Computed values

[PBEsol] Ti₃MoSi₂ (Fmm2, no. 42), ε_[010] = +1%, uniaxial: lowest Γ-point phonon frequency excluding acoustic modes (imaginary reported as negative) = 164.4 cm-1
[B3LYP] γ-H₄NBr (P4/nmm, no. 129), +1.5% axial strain along [100] at fixed cross-section (remark: doubtful: the step to a band edge, which was taken from another method's bands, may not hold here): computed band gap = 5.8 eV
[HSE06] ordered BeSe₀.₇₅S₀.₂₅ (Amm2, no. 38): computed band gap = 3.6 eV
[MACE-MPA-0 (machine-learned potential)] TiZn₃ (P6₃/mmc, no. 194): E_f = -0.2 eV/atom
[PET-OMAD-S (machine-learned potential)] Na₂Mg₂Si₂O₇ (P3̄1m, no. 162): lowest Γ-point phonon frequency excluding acoustic modes (imaginary reported as negative) = -42.68 cm-1
[PBEsol] Mn₂CoZn (P4mm, no. 99), (100)-plane biaxial strain: +0.75% (remark: doubtful): magnetic moment = 0.4 μ_B/atom
[r²SCAN] Ba₄N₂HI (R3̄m, no. 166): E_f = -1.0 eV/atom
[HSE06] Mg₂Zn₄Se₅Te (P3, no. 143): Debye temperature derived from elastic moduli = 252.4 K